Calculated properties

Crystal	System	Theory	Remark	a_iso(⁷³Ge) [MHz]	⁷³Ge axial hyperfine parameter b (defined by A∥ = a + 2b) [MHz]
Ge	Co substitutional (CoGe), at the measured lattice, charge -1, spin 1, about C3v symmetry, nucleus: Ge with 4 Ge at 2.45 to 2.46 Å, 6.14 Å from the atom with the most spin, mean of 3 alike	DD-PBE0 on HSE06 geometries	a mean over unlike nuclei or directions; sensitive to the k-mesh; the isotropic part lacks core polarization	-3.38	0.13